DFT results

r2SCAN predicts that monoclinic Ca8Ir2Au (space group #8) has a mean Bader charge (Ca) of 1.15 e, a mean Bader charge (Ir) of -3.42 e and a mean Bader charge (Au) of -2.36 e.
r²SCAN+rVV10 gives trigonal CsAgSeBr6 (space group #149) a mean Bader charge (Cs) of 0.87 e, a mean Bader charge (Ag) of 0.55 e, a mean Bader charge (Se) of 0.90 e and a mean Bader charge (Br) of -0.39 e.
r2SCAN gives hexagonal Ca2Pd3Ag (space group #194) a mean Bader charge (Ca) of 1.37 e, a mean Bader charge (Pd) of -0.78 e and a mean Bader charge (Ag) of -0.39 e.
r²SCAN+rVV10 predicts that orthorhombic KBi2Cl8 (space group #65) has a mean Bader charge (K) of 0.91 e, a mean Bader charge (Bi) of 1.80 e and a mean Bader charge (Cl) of -0.56 e.
r2SCAN predicts that MnRhPt14 (space group Amm2) has a mean Bader charge (Mn) of 1.10 e, a mean Bader charge (Rh) of 0.15 e and a mean Bader charge (Pt) of -0.09 e.
r²SCAN+rVV10 gives monoclinic Ca2SnGeSe4 (space group #10) a mean Bader charge (Ca) of 1.48 e, a mean Bader charge (Sn) of 0.98 e, a mean Bader charge (Ge) of 0.80 e and a mean Bader charge (Se) of -1.18 e.
r²SCAN+U predicts that rhombohedral Ba3Cr(BO3)3 (space group #148) has a mean Bader charge (Ba) of 1.62 e, a mean Bader charge (Cr) of 1.93 e, a mean Bader charge (B) of 2.39 e and a mean Bader charge (O) of -1.55 e.
r2SCAN predicts that tetragonal Ba2PdPaO6 (space group #123) has a mean Bader charge (Ba) of 1.58 e, a mean Bader charge (Pd) of 1.18 e, a mean Bader charge (Pa) of 2.92 e and a mean Bader charge (O) of -1.21 e.
r2SCAN predicts that orthorhombic Sr2C3 (space group #43) has a mean Bader charge (Sr) of 1.44 e and a mean Bader charge (C) of -0.96 e.
r2SCAN gives tetragonal CaAgAl3 (space group #107) a mean Bader charge (Ca) of 1.39 e, a mean Bader charge (Ag) of -2.00 e and a mean Bader charge (Al) of 0.20 e.
r2SCAN predicts that tetragonal ZnAl2Se4 (zinc aluminum selenide) (space group #121) has a mean Bader charge (Zn) of 0.82 e, a mean Bader charge (Al) of 2.22 e and a mean Bader charge (Se) of -1.32 e.
r2SCAN predicts that hexagonal Ti6CuBi2 (space group #189) has a mean Bader charge (Ti) of 0.95 e, a mean Bader charge (Cu) of -2.28 e and a mean Bader charge (Bi) of -1.70 e.
r2SCAN predicts that orthorhombic SrAg2In4 (space group #62) has a mean Bader charge (Sr) of 1.35 e, a mean Bader charge (Ag) of -0.64 e and a mean Bader charge (In) of -0.02 e.
r2SCAN predicts that K5Cd3F12 (space group P-62m) has a mean Bader charge (K) of 0.89 e, a mean Bader charge (Cd) of 1.53 e and a mean Bader charge (F) of -0.75 e.
r2SCAN gives orthorhombic Ca2Cu3Al5 (space group #72) a mean Bader charge (Ca) of 1.36 e, a mean Bader charge (Cu) of -1.91 e and a mean Bader charge (Al) of 0.60 e.
r²SCAN+rVV10 gives YZrTe3 (space group P21/m) a mean Bader charge (Y) of 1.82 e, a mean Bader charge (Zr) of 1.57 e and a mean Bader charge (Te) of -1.13 e.